Simulation summary

r2SCAN+rVV10 gives the etch step (*O)Si(CH3)3 + HF(g) + NH3(g) → (*O)SiF(CH3)2 + CH4(g) + NH3(g) (HF replacing CH3, with NH3 as the proton's relay) on TMS-capped α-cristobalite SiO₂(101) (2.4 OTMS/nm², 2.4 OH/nm²) (periodic surface cell, 1.63 nm² in area) (remark: not checked against measurements) a coadsorption energy of the two molecules before reaction (negative = bound) of -1.56 eV, an energy of the separated products relative to the separated reactants of -1.87 eV, a ΔE (separated reactants → separated products, best site) of -2.02 eV and a reaction energy before product desorption, relative to the separated reactants of -2.52 eV.
r2SCAN gives an O atom (bonded to 1 Ga and 2 Zn; 3.62 Å from the defect) at interstitial H (charge -1; as a hydroxyl; nearest metals In at 2.6 Å, Zn at 2.6 Å, Ga at 2.7 Å, Ga at 2.8 Å and In at 3.0 Å) in amorphous-phase InGaZnO₄ (remark: not checked against measurements; a learned potential made the glass; metals trap two of the electrons, and in HSE06 such forms are almost never as stable as charge +1; includes a lasting rearrangement of the glass; without the cell's charged background, about 0.2 eV higher per unit of positive charge; with the core hole its sign may differ) a ΔE_B(O 1s, initial state) with respect to the pristine-film O average of -0.88 eV and a change in the atom's initial-state O 1s binding energy on introducing the defect of -0.19 eV.